DFT results

Q: What does hybrid DFT (HSE06) give for a neutral Zn antisite on the Te site (ZnTe) (site 1 of 2) in orthorhombic BeZnTe₂ (Pmc2₁) (32-atom cell) (remark: doubtful: the result may have an error that comes from the set-up or the analysis)?
A: The largest local magnetic moment (spin contribution) is 0.207 μB.

Q: What does hybrid DFT (HSE06) give for monoclinic Zn₂Cr₃O₈ (C2/m)?
A: The largest local magnetic moment (spin contribution) is 1.865 μB.

Q: What does r²SCAN+rVV10 give for the CsNiCl3-type rubidium cobalt trichloride (112̄0) surface (6.9 Å film)?
A: The largest local magnetic moment (spin contribution) is 2.628 μB.

Q: What does DFT (PBEsol) give for monoclinic Ga₁₂Al₂CN₁₃ (C2) (remark: doubtful)?
A: The largest local magnetic moment (spin contribution) is 0.157 μB.